formula	space group	theory	remark	top zone-centre optical mode [cm^-1]
CsK4CuO2S	P4/mmm	HSE06 hybrid DFT	without LO-TO splitting	632